DFT results

tetragonal CuMnTe2 (I-42d, no. 122) by r²SCAN+rVV10 → largest site-resolved magnetic moment 4.17 Bohr magnetons, μ_0M_s 0.43 T, spin polarization ratio at the Fermi energy (absolute value) 100 %, energetic preference for ferromagnetism over the lowest-lying alternative ordering 74.6 meV per magnetic atom